Calculated properties

With r2SCAN+rVV10, we obtain for the calcium platinum oxide CaPtO3 (space group No. 148) a net magnetic moment μ of 0.0 μB per atom.
Calculations on RbLuMnSe3 (space group Cmcm) with r2SCAN+rVV10 yield a net magnetic moment μ of 0.0 μB per atom.
Calculations on the silver vanadium fluoride AgVF6 (space group No. 148) with r2SCAN+U yield a net magnetic moment μ of 0.0 μB per atom.
Calculations on Tl4WO5 (space group F-43m) with DFT-r2SCAN yield a net magnetic moment μ of 0.0 μB per atom.
With DFT-r2SCAN, we obtain for the beryllium cobalt nitride Be3CoN3 (space group No. 194) a net magnetic moment μ of 0.0 μB per atom.
With r2SCAN+rVV10, we obtain for the barium indium phosphide BaIn2P2 (space group No. 11) a net magnetic moment μ of 0.0 μB per atom.
Calculations on the strontium manganese oxide Sr3Mn2O8 (space group No. 166) with DFT-r2SCAN yield a net magnetic moment μ of 0.0 μB per atom.
With DFT-r2SCAN, we obtain for YMg3 (space group Pm-3m) a net magnetic moment μ of 0.0 μB per atom.
Calculations on RhOF (space group P63mc) with optB86b-vdW yield a net magnetic moment μ of 0.0 μB per atom.
With r2SCAN+U, we obtain for V2OF5 (space group No. 1) a net magnetic moment μ of 0.4 μB per atom.
With DFT-r2SCAN, we obtain for LiMn2GeN (space group P4/mmm) a net magnetic moment μ of 0.0 μB per atom.
With r2SCAN+rVV10, we obtain for the potassium thallium lead sulfide KTlPb2S3 (space group No. 6) a net magnetic moment μ of 0.0 μB per atom.